Computed values

Crystal, Symmetry, Theory, Result
Ga2ZnGeN4, I-4, "PBEsol, Reuss's bound at 300 K", PBEsol-calculated K_Reuss at 300 K 180.2 GPa
VBO3, P6322, DFT (PBE), ΔEf -2.2 eV per atom
ZnCdS2, I-42d, HSEsol, volume per atom 22 A^3/atom
PdRb2C2, P-3m1, DFT (PBE), ρ 3.66 g/cm3; E_compound − E_competing phases 43 meV atom⁻¹; cohesive energy per atom 4.17 eV per atom
V3Ca2S5, P42/m, DFT (r2SCAN), volume per atom 19 A^3/atom
SnRuCoMg, F-43m, DFT (r2SCAN), maximum local moment m_max 1.26 μ_B; saturation magnetic polarisation Js 0.00 T; magnitude of the spin polarisation of the Fermi-level density of states 0.0 %; ferromagnetic stabilization energy relative to the lowest competing magnetic order -124.5 meV per magnetic atom
Ba3Mn4Ni2P6, P-3m1, DFT (r2SCAN), ΔEf -0.8 eV per atom
MgFe2TeCl4, C2, hybrid DFT (HSE06), Eg^HSE06 1.12 eV
CrNaRbO4, P-3, DFT (r2SCAN), ρ 2.94 g/cm3; E_compound − E_competing phases 28 meV atom⁻¹; cohesive energy per atom 4.46 eV per atom
K3B6O10Cl, R3m, DFT (r2SCAN), calculated direct gap Eg^dir 6.10 eV
cubic SnCsI3, Pm-3m, DFT (r2SCAN), ΔEf -1.1 eV per atom
MnLiNaO2, Amm2, DFT (PBEsol), volume per atom 12 A^3/atom